Simulation summary

Within r2SCAN, the (110) surface of columbite-type Ti2ZrO6 (on: cation) (remark: with the H2O split) is found to have an E_ad of H2O on a metal(loid) cation of -1.61 eV and a ΔΔE_ads(CO − H2O) at a metal/metalloid ion site of 1.01 eV.
The (110) surface of manganese(II) orthovanadate [Cmce] was studied in r2SCAN+U, where its E_ad of H2O on a metal(loid) cation equals -1.20 eV, its E_ad of NH3 on a metal(loid) cation equals -1.31 eV and its ΔΔE_ads(H2O − NH3) at a metal/metalloid ion site equals 0.11 eV.